DFT results

Zr3NiPt2ZnIn2 (Amm2) was studied in r²SCAN, where its field gradient Vzz (Pt) equals 34.2 ×10²¹ V/m² and its field gradient's asymmetry (Pt) equals 0.32. Within r²SCAN, Cu2AgAu2 (P4/mbm) is found to have a field gradient Vzz (Au) of 13.8 ×10²¹ V/m², a field gradient's asymmetry (Au) of 0.99, a quadrupole coupling size (Au) of 182 MHz and a highest NQR line (Au) of 105 MHz. MgIrIn (Pmmm) was studied in r²SCAN, where its field gradient Vzz (Ir) equals -18.2 ×10²¹ V/m² and its field gradient's asymmetry (Ir) equals 0.75. Within r²SCAN, SrAu2Al5 (Immm) is found to have a field gradient Vzz (Au) of -2.03 ×10²¹ V/m² and a field gradient's asymmetry (Au) of 0.95.